First-principles data

| formula | space group | case | theory | result |
|---|---|---|---|---|
| CsKSi₂H₆ | R3̄m, rhombohedral | - | DFT-PBE | calculated Eg (direct) 2.64 eV |
| La₂IrSi₃ | P6/mmm, hexagonal | - | DFT (r2SCAN) | E_f -0.99 eV per atom |
| WReSiB | I4₁/amd, tetragonal | - | DFT (r2SCAN) | E_f -0.35 eV per atom |
| KBF₄ (potassium borofluoride) | I4₁/a, tetragonal | - | an estimate of Eu²⁺'s light (r2SCAN+U ΔSCF and a learned potential's force constants) | estimated Eu(II) PL linewidth at room temperature 199 meV |
| NiThN₂ | I4/mcm, tetragonal | neutral N vacancy (V_N), N-rich limit | DFT (r2SCAN) | formation enthalpy 0.97 eV |
| α-lithium aluminium oxide | - | - | GW (G0W0 from r2SCAN) | calculated band-gap energy 10.12 eV |
| ZrPtGe | Pnma, orthorhombic | compare: structure | RPBE against the same structure | E − E_ref (RPBE, ref: lower-energy structure in the trial report) 30 meV/atom |
| SiO2: α-quartz with 2 F and 2 H added, and 1 O removed, in charge state +2, structure 11c515 | - | - | Our DFT code (PBEsol) | energy relative to the starting structure -1.23 eV |
| K₄CaI₆ | R3̄c, rhombohedral | - | r2SCAN+rVV10 | calculated band-gap energy 4.38 eV |
| AuBe₅₅ | P6̄, hexagonal | - | DFT (r2SCAN) | magnetic moment 0.00 μ_B/atom |
| Ni₅Al | P2/m, monoclinic | - | DFT-PBE | maximum local magnetic moment 0.67 μ_B; net magnetization 0.35 T; abs((N_↑ − N_↓)/(N_↑ + N_↓)) at EF 67 %; E(lowest non-FM order) − E(FM) 20 meV per magnetic atom |
| Mo₂CBi₂ | P6₃/mmc, hexagonal | - | DFT (r2SCAN) | mass per unit volume 10.02 g/cm3; cohesion energy 4.57 eV per atom; total DOS at the Fermi energy 0.566 per eV per atom |
| Pd₈Sn₂As | P4/mmm, tetragonal | C interstitial (Cᵢ) | DFT (r2SCAN) | C binding energy (one added atom) -2.35 eV; relaxation volume of one C interstitial 13.3 Å³; M_tot(host cell + one C atom) − M_tot(host cell) 0.00 μ_B |
| NV⁻ in 3C-SiC with cap Ge and back C at (−2, −2, +2)% strain | - | - | VASP (PBE, k-mesh) | zero-phonon line 1.054 eV; Huang-Rhys factor S 1.97; 1/Γ_rad 79.8 ns |
| SrS₂ (strontium disulfide) | I4/mcm, tetragonal | - | a fit to the RPA's screening (on r2SCAN's bands) | screening wavenumber 1.30 Å⁻¹ |
| phosphorus-doped ZnTe with a dopant concentration of 10^18.3 cm⁻³, grown at 1000 °C and anion share 0.2 | - | - | Our DFT code (r2SCAN) | base-10 logarithm of the hole concentration per cm³ 18.30; acceptor ionisation energy 0.0447 eV; log10 of the solubility limit in cm⁻³ 20.45; supersaturation (μ − μ_sat) -1.11 eV |